Formula & Space group & System & Functional & Remark & Result \\
\hline
Zr2AuAg & P4mm & - & r2SCAN+SOC & - & DOS near E$_{F}$ (about ±0.2 eV) 0.521 states/eV per atom; avg. Fermi velocity v$_{F}$ 4.815 10⁵ m/s \\
LaSnO & P4/nmm & (100) surface, 6.1 Å film & HSE06 & - & DOS near E$_{F}$ (about ±0.2 eV) 0.127 states/eV per atom \\
InAg$_{2}$Mg$_{2}$ & - & (100) slab, approximately 8 Å thick, indexed in the ordered unit cell, with Hg on the outermost Ag sites & HISS & doubtful & DOS near E$_{F}$ (about ±0.2 eV) 0.305 states/eV per atom \\
WNi2 & P6/mmm & (10-10) surface, 3.5 Å film & WC & - & DOS near E$_{F}$ (about ±0.2 eV) 1.274 states/eV per atom; degree of spin polarisation around E$_{F}$ -26.29 %; largest local spin magnetic moment μ$_{spin}$ 0.610 μ_B \\